Simulation summary

MgIr6 in R-3 | r²SCAN | α_sol (flat surface): 26 % | plasmonic quality factor −ε1/ε2 at 633 nm: 0.47 | optical reflectance for 633 nm light: 75 % | visible light transmittance of a film 10 nm thick: 9 % | absolute reflectance anisotropy between polarizations at 633 nm: 1 points | ratio of the second-largest to the largest principal plasma energy: 1
Hf-Pd compound Hf₂Pd in I4/mmm | r2SCAN+rVV10 | volumetric mass density: 13.47 g cm⁻³ | energy relative to the most stable decomposition products: -62 meV per atom | cohesive energy per atom: 6.46 eV/atom | density of states at the Fermi energy: 0.56 per eV per atom